Calculated properties

At the RPBE on rescaled PBEsol geometries level, the step running along the [1-10] direction on the (110) facet of cubic W (Im-3m) (single-layer height, without reconstruction) (remark: not checked against measurements; not resolved from the numerical error) shows a step-step repulsion coefficient A (in an energy per length of A/w² for terraces of width w) of -140 meV Å.
At the transition-state theory with Eckart tunneling on ωB97M-V//ωB97X-D3(BJ) level, the metathesis reaction GeCl2(CH3)2 + Al(CH3)3 → GeCl(CH3)3 + Al(CH3)2Cl in the gas phase (remark: not checked against measurements) shows a log10 of the reaction probability per collision (100 °C, high-pressure limit) of -15.0, a log10 of the reaction probability per collision (200 °C, high-pressure limit) of -13.2, a log10 of the reaction probability per collision (300 °C, high-pressure limit) of -11.9 and a log10 of the reaction probability per collision (400 °C, high-pressure limit) of -11.0.
According to r²SCAN ΔSCF on r²SCAN+rVV10 geometries, a C atom (in C5H7O2; bonded to H and 2 C) of reacted acetylacetone (enol) (split into C5H7O2 (on La) and H (on O)) on La2O3(0001) (hexagonal, hydroxylated, 10.0 OH/nm²) (areal coverage of 0.83 per square nanometer) (remark: not checked against measurements; one of several forms of this termination; the surface is metastable, as it has a lower form; other products may be lower) has an initial-state part of the C 1s shift (relative to C bonded to H and 2 C in gaseous Hacac) of -0.77 eV.
At the r²SCAN+rVV10 level, a 4-atom Co cluster on α-cristobalite SiO2(101) with 2.4 OSiMe3 and 2.4 OH per nm² (lowest form found, unreacted with the surface) (remark: this method missed its lab check; may include a change of the surface itself; an atom lies within the surface; rests on an intact structure that is metastable against reacting with the surface) shows a binding energy per atom against isolated adatoms (positive if bound) of 1.53 eV, an energy to detach one atom as an isolated adatom of 2.44 eV, a binding energy per atom against free atoms (positive if bound) of 2.34 eV and an energy to split into adsorbed clusters of 2 and 2 atoms of 2.38 eV.
At the r2SCAN meta-GGA level, an added Co atom in a-Y2Si2O7 (defect charge +1, EF at mid-gap, mean over cells (lowest-energy site in each)) (remark: not checked against measurements; a learned potential made the glass) shows a solution energy (against bulk Co) of 1.57 eV and a solution energy (against a free Co atom) of -3.06 eV.
According to ωB97X-D3(BJ), the product complex (PC) for the ligand exchange Co(CH2CHCH2)(CO)3(g) + SiH(CH3)3(g) → CoH(CO)3(g) + Si(CH2CHCH2)(CH3)3(g) (spin singlet) has a Co-C distance (bond that the reaction breaks) of 2.07 Å, a Co-C Mayer bond order (bond that the reaction breaks) of 1.16, a Si-H distance (bond that the reaction breaks) of 4.70 Å, a Si-H Mayer bond order (bond that the reaction breaks) of 0.00, a Co-H distance (bond that the reaction forms) of 1.47 Å and a Co-H Mayer bond order (bond that the reaction forms) of 0.75.
According to DFT (PBEsol), a 5-atom Fe cluster on monolayer 1T-PtSe2 (unreacted with the surface) (remark: the same calculation in r2SCAN+rVV10 missed its lab check; rests on an intact structure that is metastable against reacting with the surface; the flat form isn't level) has an energy of the heaped or upright form less the flat-lying form of -0.33 eV.
At the rev-vdW-DF2 level, AlH(N(CH3)2) adsorbed on Al/Cu-terminated θ-CuAl2(101) (remark: this method missed its lab check) shows a formation energy (against Al(s), CH4(g), NH3(g) and H2(g)) of 0.63 eV.
At the HISS level, titanium substituting for aluminum near the interface of amorphous Al2O3 on amorphous InGaZnO4 (at a depth of 1.3 Å in amorphous Al2O3 from interface 1) (remark: one site in one model; the same calculation in HSE06 missed its lab check) shows a transition level above valence band of amorphous InGaZnO4 (+1/0) of 3.12 eV.
At the r²SCAN+rVV10 level, zinc blende GaN co-doped with 4.17% Li and 4.17% Nb on the cation sites (cell and ions relaxed to zero stress, single Ga44Li2Nb2N48 SQS cell) shows an effective coordination number of Ga of 3.9, a mean bond length of Ga of 1.944 Å, an effective coordination number of Nb of 3.9, a mean bond length of Nb of 1.945 Å, an effective coordination number of Li of 3.7 and a mean bond length of Li of 2.008 Å.
According to rev-vdW-DF2, the band of the antisymmetric C-H stretch of CH3 bonded to C (4 modes per cell) at the reacting site after the step Ru(dmbd)(CO)3 → Ru(dmbd)(CO)2* + CO (dmbd = 2,3-dimethylbutadiene) on (0001) surface of β-Si3N4 bearing 6.0 NH2 and 6.0 NH per square nanometer (lateral cell size 1.5 nm²) (remark: such values missed their lab check in r2SCAN+rVV10; the product may have lower forms) has a harmonic wavenumber (intensity-weighted mean) of 3000 cm-1.
According to LAK ΔSCF on r²SCAN geometries, the O atom (of those within 4 Å) whose 1s level changes most at an O vacancy holding two H (charge 0) in amorphous indium gallium oxide with an atomic In:Ga ratio of 2:1 (remark: not checked against measurements; a learned potential made the glass; some sites aren't minima in HSE06; some sites include a lasting rearrangement of the glass) has a core-level O 1s binding-energy shift (relative to its element's mean in the defect-free film, mean over 8 sites) of -0.09 eV, a core-level O 1s binding-energy shift (relative to its element's mean in the defect-free film, lowest of 8 sites) of -0.86 eV, a core-level O 1s binding-energy shift (relative to its element's mean in the defect-free film, highest of 8 sites) of 0.40 eV and a scatter (1σ) of the core-level O 1s binding-energy shift (over 8 sites) of 0.38 eV.
According to ωB97M-V/C-PCM//B3LYP-D4 with no outer waters and a literature proton hydration energy, the reaction [Sr(HSO4)(H2O)7]⁺(aq) ⇌ [Sr(SO4)(H2O)7](aq) + H⁺(aq) (ligand, in any protonation state: sulfate) (remark: the same calculation in ωB97M-V/SMD missed its lab check) has a pKa at 25 °C of 0.5.
At the HSE06 hybrid DFT level, the Ga–Ge complex (Ga(Zr)–Ge(Zr)) in baddeleyite (ZrO2) (charge 0, spin 1/2, about C1 symmetry, nucleus: Zr with 7 O at 2.02 to 2.37 Å, 2.37 Å from the atom with the most spin) (remark: a lower, rearranged state exists; the isotropic part is numerically unsure by about 3 MHz; the isotropic part lacks core polarization) shows a principal ⁹¹Zr hyperfine value (smallest in size) of -3.31 MHz, a principal ⁹¹Zr hyperfine value (middle in size) of -3.40 MHz and a principal ⁹¹Zr hyperfine value (largest in size) of -10.1 MHz.
According to DFT-LDA, (Sr, W)-codoped t-HfO2 (P42/nmc) with dopants on 6.25% and 6.25% of cation sites, respectively (cell and ions relaxed to zero stress, single Hf28Sr2W2O64 SQS cell) (remark: not checked against measurements; the tetragonal cell is distorted, and is tetragonal only on average) has a shortest edge of the pseudocubic cell of 5.069 Å, a middle edge of the pseudocubic cell of 5.078 Å and a longest edge of the pseudocubic cell of 5.095 Å.
According to HISS, a Si vacancy with added H near the interface of Si4O5N2 on Si(001) (1.0 Å into the Si from interface 1) (remark: one site in one model; the passivant doesn't stay bonded at the defect; the defect moves or rebonds away from this site; not checked against measurements) has a passivation reaction energy (negative if exothermic) exchanging atoms with H2 molecules (Fermi level at mid-gap of Si) of -1.40 eV.
According to DD-r²SCAN, the F–Y complex (F(O)–Y(Zr)) in ordered Hf0.5Zr0.5O2 (Pc) (ordered alloy, lowest-energy configuration for each charge state) (remark: not checked against measurements) has a lowest principal value of the elastic dipole (positive if it expands the crystal) (charge 0) of 5.7 eV, a middle principal value of the elastic dipole (positive if it expands the crystal) (charge 0) of 8.1 eV and a highest principal value of the elastic dipole (positive if it expands the crystal) (charge 0) of 12.1 eV.
At the HISS level, a Ge dangling bond (backed by two O and one Ge) with added Cl near the interface of GeO2 on Ge(001) (model 2) (at a depth of 1.2 Å in amorphous GeO2 from interface 1) (remark: one site in one model; the site was built around H, so may be tight; a lower structure may be missing; not checked against measurements) shows a binding energy (positive if bound) relative to a free Cl atom (charge 0 before and after) of 3.40 eV, a binding energy (positive if bound) relative to a free Cl atom (Fermi level at the VBM of Ge) of 2.65 eV, a binding energy (positive if bound) relative to a free Cl atom (Fermi level at mid-gap of Ge) of 3.11 eV and a binding energy (positive if bound) relative to a free Cl atom (Fermi level at the CBM of Ge) of 3.13 eV.
According to HSE06 ΔSCF on r²SCAN+rVV10 geometries, a Cl atom (bonded to Ge of the surface) of the adsorbed product of the step TiCl4 → TiCl3* + Cl* on clean (100) surface of germanium with p(2×2) ordering of buckled dimers (areal coverage of 0.78 per square nanometer) (remark: not checked against measurements; the product may have lower forms) has a core-level Cl 2p3/2 binding-energy shift (relative to Cl bonded to Ti in gaseous TiCl4) of -3.13 eV.
At the r2SCAN meta-GGA level, an O vacancy near the interface of amorphous La2O3 on amorphous SiO2 (5.9 Å into the amorphous SiO2 from interface 1, total charge +1, reaction: Si-H-Si → Si-Si + H on a nearby anion) (remark: one path at one site in one model; not checked against measurements) shows a forward barrier of 2.38 eV.
At the HISS level, interstitial H near the interface of HfO2 on GaN(0001) (4.6 Å into the amorphous HfO2 from interface 2, the N face, (000-1), of GaN against HfO2, bonded to 1 O at charge +1, bonded to 3 Hf at charge -1) (remark: one site in one model; one charge is only metastable; the H stays a proton, with its electrons on the stack's own atoms; not converged with the cell's size; the same calculation in HSE06 missed its lab check) shows a transition level above valence band of GaN (+1/0) of 4.17 eV.
According to LAK on r²SCAN geometries, the 48 Zn atoms in amorphous phase of In-Ga-Zn-O with 1:1:4 cation stoichiometry (defect-free, melt-quenched sample 6) (remark: such values missed their lab check; a learned potential made the glass) has a mean size of the quadrupole coupling C_Q of ⁶⁷Zn (over all) of 19.4 MHz, a mean size of the quadrupole coupling C_Q of ⁶⁷Zn (over the 43 bonded to 4 O) of 19.6 MHz and a mean size of the quadrupole coupling C_Q of ⁶⁷Zn (over the 5 bonded to 5 O) of 18.3 MHz.
According to HSE06 on r²SCAN geometries, an O atom (bonded to 1 In, 1 Ga and 1 Zn; 3.82 Å from the defect) at an O vacancy holding one H (charge -1; as H on metal; the missing O was bonded to 3 In and 1 Zn; nearest metals In at 2.1 Å, In at 2.1 Å, In at 2.4 Å, Zn at 2.4 Å and Zn at 3.0 Å) in InGaZnO4 in the amorphous phase (remark: such values missed their lab check; a learned potential made the glass; it may ionize in a larger cell; metals trap two of the electrons, and in HSE06 such forms are almost never as stable as charge +1) has a quadrupole coupling C_Q of ¹⁷O of -3.76 MHz.
At the RPBE level, S at the coincidence boundary between Mo (110) and Ti (0001) (one solute per 1.05 nm² of interface, lattice-matched at 15:14 surface cells with a 0.4° twist, mismatch strain of 1.4% and -0.6% taken up by Ti) (remark: the same calculation in r2SCAN missed its lab check; an idealized interface, with no sites tried inside the Ti; the partner has distorted; a lower, rearranged form isn't counted; the host has moments that may be an artifact) shows a Rice-Wang change in the work of separation per solute atom (negative if embrittling) (solute on the Mo fracture surface) of -1.09 eV.
According to PBEsol on r²SCAN geometries, an added Ge atom in a-TaC (relaxation started from the biggest holes in the network, averaged over sites) (remark: the same calculation in r2SCAN missed its lab check; a learned potential made the glass; an estimate, as the glass settled further at some sites; the glass settled further at some sites; some hops don't start from their lowest state; single hops understate the barrier to diffusion) has a solution energy at the easiest hop's saddle (against bulk Ge) of 1.96 eV.
According to r²SCAN+rVV10, the reaction In* + 3 F* + 3 Hdmae(g) → In vacancy + In(dmae)3(g) + 3 HF(g) (dmae = 2-dimethylaminoethoxide) at a top In atom (originally bonded to 3 O and 3 F) on In2O3(111) (bixbyite, Ia-3, fluorinated surface, 3.4 F/nm²) (lateral cell area of 1.78 nm²) (remark: this method missed its lab check on which materials etch) has an overall reaction energy per atom removed of 5.70 eV.
At the r²SCAN ΔSCF on r²SCAN+rVV10 geometries level, a surface O atom (bonded to Al, and to In of the adsorbate; accepting an H bond from N, accepting an H bond from O; level with the adsorbate-free surface's top heavy atom) beside the adsorbed product of the step O-H* + InMe3 → O-InMe2* + CH4 on (10-10) surface of AlN with one OH group bound to each outermost aluminum atom and one hydrogen atom to each outermost nitrogen atom (areal coverage of 1.08 per square nanometer) (remark: its lab check passed, but had no case like this; the surface is metastable, as it has a lower form; the product may have lower forms) shows a core-level O 1s binding energy (from the vacuum level of the adsorbate-free surface, calibrated to one measured line) of 534.08 eV.
According to DD-RSH-CAM, C replacing Sb in cubic ordered AlSb0.75As0.25 (P-43m) (chemically ordered alloy) (remark: this method missed its lab check) has a highest stable charge of 0.00 e and a lowest stable charge of -1 e.
At the rev-vdW-DF2 level, adsorbed atomic H on Si-terminated, (112)-oriented tetragonal WSi2 predosed with F to a coverage of 16.9 × 10¹⁴ atoms/cm² (simulation cell of 1.24 nm² in the surface plane) (remark: this method missed its lab check on clean surfaces; the surface itself rearranges; the layer rearranges into a lower form than its reference; the layer has a lower arrangement that the search missed; may include a further rebuilding of the surface) shows a formation energy (against H2(g)) of -0.31 eV and a change in adsorption energy from the clean surface (positive if weaker) of 0.26 eV.
At the HSE06 ΔSCF on r²SCAN+rVV10 geometries level, a Cl atom (bonded to As of the surface) of reacted ClF3 (split into Cl (on As), F (on As) and 2 × F (on Ga)) on bare GaAs(110) surface (areal coverage of 0.74 per square nanometer) (remark: its lab check passed, but had no case like this; other products may be lower) shows a core-level Cl 2p3/2 binding energy (from the vacuum level of the adsorbate-free surface, calibrated to one measured line) of 203.51 eV.
At the r²SCAN+rVV10 level, an O atom (bonded to H and C; donating an H bond to N) of intact adsorbed hexafluoroacetylacetone (enol) on bare GaN(10-10) surface (areal coverage of 1.01 per square nanometer) (remark: at best metastable, as a reacted form is lower) shows a bond length O-H of 1.05 Å, a bond length O-C of 1.37 Å, a hydrogen-bond length from H to its acceptor (donated to N) of 1.52 Å and a height above the adsorbate-free surface's top heavy atom of 1.9 Å.
At the r2SCAN meta-GGA level, V-doped 4H-SiC (P6₃mc, 3.0×10²¹ cm⁻³, 6.25% of Si sites substituted) (periodic array of neutral dopants, site beside 4 C (quasi-cubic), at the undoped r2SCAN lattice, no spin-orbit coupling) (remark: not checked against measurements) shows a calculated mean energy of the second-lowest majority-spin impurity band in the gap (above the valence band edge) of 1.73 eV, a calculated bottom of the second-lowest majority-spin impurity band in the gap (above the valence band edge) of 1.39 eV, a calculated top of the second-lowest majority-spin impurity band in the gap (above the valence band edge) of 1.90 eV, a filling of the second-lowest majority-spin impurity band in the gap of 11 %, a share on V of the second-lowest majority-spin impurity band in the gap of 82 % and a share on V's neighbors of the second-lowest majority-spin impurity band in the gap of 6 %.